First-principles data

- (NH4)2Zn2P6O18·8H2O (P-1, triclinic): r2SCAN+rVV10 heat of formation -1.51 eV per atom
- lithium indium protactinium bromide (LiInPaBr6) (P-31c, trigonal): r2SCAN+rVV10 heat of formation -1.48 eV per atom
- copper zinc titanium sulfide (Cu2ZnTiS4) (I-42m, tetragonal): r²SCAN heat of formation -0.90 eV per atom
- cesium terbium neptunium sulfide (Cs3Tb3NpS8) (R-3m, rhombohedral): r2SCAN+rVV10 heat of formation -2.10 eV per atom